* reaction Ni(tmeda)Cl2* + H* → Ni(tmeda)Cl* + HCl* on Ni/Si-terminated NiSi(111) precovered with 2.6 H per nm², 1.54 nm² cell, tmeda: tetramethylethylenediamine: rev-vdW-DF2 Ni-Cl distance in the transition state (breaking bond) 2.86 Å, Cl-H distance in the transition state (forming bond) 1.49 Å, magnitude of the transition state's imaginary frequency (rigid slab) 206 cm-1, net Bader charge on the adsorbate in the transition state -0.18 e, zero-point correction to the forward barrier -0.11 eV